Simulation summary

Within r2SCAN, cubic antiperovskite Sr₃GeO (remark: doubtful: the gap is so narrow that the bands may be crossed or inverted) is found to have a computed band gap E_g of 0.1 eV. Within LDA, HfSi₂C₃ in P6₃mc is found to have a m_e* of 0.61 m₀. Within PBE, Pd₂AuAgLi₂O₄ in Pmm2 (2 + 2 superlattice) (remark: doubtful: the gap is so narrow that the bands may be inverted) is found to have a m_e* of 0.77 m₀. Within PBEsol+D3(BJ), GaAlInN₃ in Pmm2 (1 + 1 superlattice) is found to have a direction-averaged hole mass m_h (harmonic mean) of 0.473 m₀. silicon(IV) oxide in Fd3̄m was studied in HSE06, where its computed band gap E_g equals 7.2 eV. As measured, SiO2 (α-quartz, P3121) has a band gap of 8.9 eV. Within LDA, a sheet of ScSbTe3 (two layers, turned 180°, Te over Sb) is found to have an interlayer binding energy E_b of the two sheets of 0.297 J m-2. Within PBE, Sn2Pb2Se2TeS in P4/mmm (1 + 1 superlattice) is found to have a ρ_calc of 6.821 g/cm^3, an average nearest-neighbor distance of 3.007 Å, a unit-cell parameter a of 4.375 Å, a c of 12.33 Å, an average distance between Te and its 6 nearest neighbours of 3.143 Å and an average distance between S and its 6 nearest neighbours of 3.037 Å. Hf2Zr2CN3 in Cm (4 + 4 superlattice) was studied in PET-OMAD-S (machine-learned potential), where its enthalpy of formation equals -1.8 eV/atom. Within PBE, a 2D sheet of molybdenum(IV) selenide (two layers, parallel, Se over a hollow) (remark: doubtful) is found to have an electron affinity χ of 3.9 eV. Lu₂CsCAs in P4mm was studied in PET-OMAD-S (machine-learned potential), where its average volume per atom equals 31 Å³ per atom. Within PBE, PbGeSn₂S₂Se₂ in P4/mmm (1 + 1 superlattice) is found to have an average volume per atom of 26 Å³ per atom. Within LDA, Sn₆SiGe in P4̄m2 (1 + 1 superlattice) is found to have a near-Fermi-level density of states (DOS, window half-width ≈ 0.4 eV) of 0.084 states/eV per atom. Within LDA, a sheet of PtSeTe (remark: doubtful) is found to have an ionization energy of 5.8 eV. Within r2SCAN, SnTiSi₂Ge₄ in P4̄2m (1 + 1 superlattice) (remark: doubtful: it includes the strain energy of another functional's geometry) is found to have an enthalpy of formation of 0.2 eV/atom. A 2D sheet of InYCl₂ (two layers, turned 180°, Cl over In) was studied in LDA, where its near-Fermi-level density of states (DOS, window half-width ≈ 0.2 eV) equals 0.992 states/eV per atom and its interlayer binding energy E_b of the two sheets equals 0.196 J m-2. PdAg in P3m1 (2 + 2 superlattice) was studied in MACE-MPA-0 (machine-learned potential), where its average volume per atom equals 17 Å³ per atom. Mn2Co2SbAs in P-4m2 (2 + 2 superlattice) was studied in PET-OMat-S (machine-learned potential), where its enthalpy of formation equals -0.2 eV/atom. Mo₆WNb in Pmmm (2 + 2 superlattice) was studied in PET-OMAD-S (machine-learned potential), where its enthalpy of formation equals 0.0 eV/atom. Within MACE-MPA-0 (machine-learned potential), NiCoIr₂Ru₄ in P4/mmm (1 + 1 superlattice) is found to have an enthalpy of formation of 0.1 eV/atom. TiNiCo2Si2 in Pmc21 (1 + 1 superlattice) was studied in PBEsol, where its ρ_calc equals 6.577 g/cm^3, its average nearest-neighbor distance equals 2.288 Å, its unit-cell parameter a equals 3.569 Å, its b equals 6.717 Å, its c equals 5.910 Å and its average distance between Ti and its 16 nearest neighbours equals 2.797 Å. Sb₂STeI₂ in Pmn2₁ was studied in PBE+D3(BJ), where its direction-averaged hole mass m_h (harmonic mean) equals 0.733 m₀. Within PBEsol, IrRe₃ in I4/mmm is found to have a near-Fermi-level density of states (DOS, window half-width ≈ 0.4 eV) of 0.762 states/eV per atom. Within MS2, NaLiTaNbO6 in R3 (1 + 1 superlattice) (remark: doubtful: it includes the strain energy of another functional's geometry) is found to have an enthalpy of formation of -2.7 eV/atom. TaNbRe2 in C2/m was studied in MACE-MPA-0 (machine-learned potential), where its elastic Debye temperature θ_D equals 360.6 K.